[GGA-PBEsol] magnesium metastannate (MgSnO3) [#155], +1.2% uniaxial strain parallel to [11-20]: unit-cell parameter a = 5.255 angstrom, lattice parameter c = 14.15 angstrom, calculated density = 5.579 g cm⁻³, average distance from each atom to its closest neighbor = 2.046 angstrom, shortest O–X distance (X in the first shell) = 2.040 angstrom, distance from oxygen to the furthest atom in its first coordination sphere = 2.218 angstrom
[r²SCAN+rVV10] MoTe4Br [#2], at 1 GPa: electron band mass = 0.40 m0